Compound; Symmetry; Theory; Remark; Highest Γ-point phonon frequency [cm^-1]
CdZnSeTe; P3m1; PET-OMAD-S (machine-learned potential); without LO-TO splitting; 183